Simulation summary

titanium disilicide (TiSi₂) [Cmcm, #63], point defect Co_Si, lowest-energy inequivalent site | PBEsol on r2SCAN geometries (remark: not checked against measurements) | dissolution energy of Co with elemental bulk Co and Si as reference states -0.13 eV
bare Si₀.₅Ge₀.₅(100) in the p(2×2) buckled-dimer reconstruction, C atom (bonded to 2 F and C, and to Ge of the surface) of intact adsorbed hexafluorobutadiene, adsorption density 0.82 nm⁻² | HSE06 ΔSCF on r2SCAN+rVV10 geometries (remark: not checked against measurements; one random arrangement of the alloy) | ΔBE(C 1s) vs. C bonded to 2 F and C in C₄F₆(g) -2.58 eV
clean β-Ga₂O₃(010), ordered monolayer of the phosphonic acid C18H39O3P (R-PO(OH)2 → RPO3H* + H*, R = octadecyl, H* on a surface anion), coverage 1.46 molecules nm⁻², 1 per surface cell | r2SCAN+rVV10 on rev-vdW-DF2 geometries (remark: not checked against measurements; the uncoated surface has a lower, rebuilt form; protons moved, so the layer isn't quite the equation's product) | monolayer formation energy per molecule from the uncoated substrate and the vapor (negative values favorable) -5.97 eV
Ge(GeH₃)₃-GeH₃ as a germanium cluster model, Ge-Ge bond oxidized by H₂O₂(aq) with F⁻(aq), concerted oxidation pathway, 3 extra explicit waters, 1 mol L⁻¹ pre-associated etchant | B3LYP-D4/C-PCM (remark: this method missed its lab check; ωB97M-V's barriers for Ge and SiGe are far above those from measured etch rates) | G(top) − G(bottom) at 25 °C for the two points that set the ωB97M-V barrier 150.1 kJ/mol